Simulation summary

Within transition-state theory on HSE06-D3(BJ)//r2SCAN+rVV10, SnCl4 adsorbed on Si(100)-(2×1), with one H on each dimer atom (1.18 nm² cell) (remark: not checked against measurements) is found to have a log10 of the rate constant of molecular desorption in s⁻¹ (150 °C) of 10.6, a log10 of the rate constant of molecular desorption in s⁻¹ (250 °C) of 11.6, a log10 of the rate constant of molecular desorption in s⁻¹ (350 °C) of 12.3 and a log10 of the rate constant of molecular desorption in s⁻¹ (450 °C) of 12.8.

Within transition-state theory on rev-vdW-DF2//r2SCAN+rVV10, dicarbonyl(cyclopentadienyl)(ethyl)ruthenium adsorbed on a full inhibitor layer of (dimethylamino)trimethylsilane (bound by SiMe3(NMe2) + H* → SiC3H9* + C2H7N; 0.7 per nm²) on methylated amorphous SiO<sub>2</sub> as a model for SiOCH, with 2.8 Si–CH<sub>3</sub> nm⁻² and 1.4 OH nm⁻² (supercell area of 1.45 nm²) (remark: not checked against measurements; one patch of a glass that a learned potential made; the slab may have a lower form; with estimated vibrations) is found to have a log10 of the rate constant of molecular desorption in s⁻¹ (150 °C) of 12.5.

Tetrakis(tert-butoxo)hafnium adsorbed on a full inhibitor layer of trimethoxy(propyl)silane (bound by Si(nPr)(OMe)3 + H* → SiC5H13O2* + CH4O; 2.5 per nm²) on a-HfO<sub>2</sub> slab with 6.7 surface OH per nm² (supercell area of 1.19 nm²) was studied in transition-state theory on optB88-vdW//r2SCAN+rVV10 (remark: not checked against measurements; crowded by its periodic images; one patch of a glass that a learned potential made; with estimated vibrations), where its log10 of the rate constant of molecular desorption in s⁻¹ (150 °C) equals 6.9, its log10 of the rate constant of molecular desorption in s⁻¹ (250 °C) equals 9.6 and its log10 of the rate constant of molecular desorption in s⁻¹ (350 °C) equals 11.4.

Within transition-state theory on rev-vdW-DF2//r2SCAN+rVV10, tetrakis(dimethylamido)hafnium adsorbed on a full inhibitor layer of HCOOH (bound by HCOOH → CHO2* + ½ H2; 7.4 per nm²) on clean W(110) surface (supercell area of 1.48 nm²) (remark: not checked against measurements; with estimated vibrations) is found to have a log10 of the rate constant of molecular desorption in s⁻¹ (150 °C) of 11.0.

Tetrakis(ethylmethylamido)hafnium adsorbed on a full inhibitor layer of butylphosphonic acid (bound by BuPO3H2 → PC4H10O3* + ½ H2; 5.7 per nm²) on clean Ru(0001) surface (supercell area of 1.57 nm²) was studied in transition-state theory on optB88-vdW//r2SCAN+rVV10 (remark: not checked against measurements; the reference layer relaxed to a lower form; with estimated vibrations), where its log10 of the rate constant of molecular desorption in s⁻¹ (150 °C) equals 9.4, its log10 of the rate constant of molecular desorption in s⁻¹ (250 °C) equals 11.5 and its log10 of the rate constant of molecular desorption in s⁻¹ (350 °C) equals 12.9.

MoO2Cl2 adsorbed on a full inhibitor layer of CF3C2H4SH (bound by CF3C2H4SH + NH2* → C3H4SF3* + NH3; 3.4 per nm²) on amorphous Si3N4 with 4.3 NH2 and 4.3 NH per nm² (1.16 nm² cell) was studied in transition-state theory on ωB97M-V//r2SCAN+rVV10 (remark: not checked against measurements; one patch of a glass that a learned potential made; the slab has a lower form; with estimated vibrations), where its log10 of the rate constant of molecular desorption in s⁻¹ (250 °C) equals 12.4.

Within transition-state theory on HSE06-D3(BJ)//r2SCAN+rVV10, MoO2Cl2 adsorbed on a full inhibitor layer of bis(dimethylamino)dimethylsilane (bound by SiMe2(NMe2)2 + H* → SiC4H12N* + C2H7N; 3.1 per nm²), less one molecule per cell, on a-Ta<sub>2</sub>O<sub>5</sub> slab with 4.7 surface OH per nm² (supercell area of 1.27 nm²) (remark: not checked against measurements; a better pose may have been missed; one patch of a glass that a learned potential made; the slab has a lower form; with estimated vibrations) is found to have a log10 of the rate constant of molecular desorption in s⁻¹ (250 °C) of 12.3.

Within transition-state theory on optB88-vdW//r2SCAN+rVV10, (2,4-dimethylpentadienyl)(ethylcyclopentadienyl)ruthenium adsorbed on a full inhibitor layer of butanethiol (bound by BuSH → C4H9S* + ½ H2; 5.6 per nm²) on bare TiN(100) surface (supercell area of 1.78 nm²) (remark: not checked against measurements; the reference layer relaxed to a lower form; with estimated vibrations) is found to have a log10 of the rate constant of molecular desorption in s⁻¹ (150 °C) of 12.9.

Within transition-state theory on optB88-vdW//r2SCAN+rVV10, a full inhibitor layer of imidazole (bound by imidazole → imidazole*) on a-Al<sub>2</sub>O<sub>3</sub> slab with 7.2 surface OH per nm² (surface cell area 1.11 nm², 1.8 molecules nm⁻²) (remark: r2SCAN+rVV10 missed its lab check on layers' densities and losses; one more molecule would fit; one patch of a glass that a learned potential made; the slab has a lower form) is found to have a log10 of the rate constant of molecular desorption in s⁻¹ (150 °C) of 6.0, a log10 of the rate constant of molecular desorption in s⁻¹ (250 °C) of 8.2, a log10 of the rate constant of molecular desorption in s⁻¹ (350 °C) of 9.6 and a log10 of the rate constant of molecular desorption in s⁻¹ (450 °C) of 10.6.

Within transition-state theory on r2SCAN+rVV10, H2 adsorbed on a full inhibitor layer of aniline (bound by aniline + OH* → C6H6N* + H2O; 2.3 per nm²) on hydroxylated monoclinic ZrO<sub>2</sub> (-111) surface with a bridging OH density of 4.5 nm⁻² (supercell area of 1.33 nm²) (remark: this method missed its lab check on layers' densities and losses) is found to have a log10 of the rate constant of molecular desorption in s⁻¹ (350 °C) of 13.1 and a log10 of the rate constant of molecular desorption in s⁻¹ (450 °C) of 13.0.

(cyclopentadienyl)tris(dimethylamido)hafnium adsorbed on a full inhibitor layer of butylphosphonic acid (bound by BuPO3H2 → PC4H10O3* + ½ H2; 5.4 per nm²), less one molecule per cell, on clean Cu(111) surface (supercell area of 1.48 nm²) was studied in transition-state theory on optB88-vdW//r2SCAN+rVV10 (remark: not checked against measurements; the reference layer relaxed to a lower form; with estimated vibrations), where its log10 of the rate constant of molecular desorption in s⁻¹ (150 °C) equals 11.5 and its log10 of the rate constant of molecular desorption in s⁻¹ (250 °C) equals 12.9.

Within transition-state theory on r2SCAN+rVV10, MoO2Cl2 adsorbed on OH-terminated 4H-SiC(0001) (one OH per surface Si atom) (supercell area of 0.98 nm²) (remark: not checked against measurements; on the hexagonally stacked one of this polytype's two terraces) is found to have a log10 of the rate constant of molecular desorption in s⁻¹ (150 °C) of 12.4.

Within transition-state theory on ωB97M-V//r2SCAN+rVV10, SiH2Cl2 adsorbed on Ge(100)-(2×1), with one H on each dimer atom (1.28 nm² cell) (remark: not checked against measurements) is found to have a log10 of the rate constant of molecular desorption in s⁻¹ (150 °C) of 12.1 and a log10 of the rate constant of molecular desorption in s⁻¹ (250 °C) of 12.8.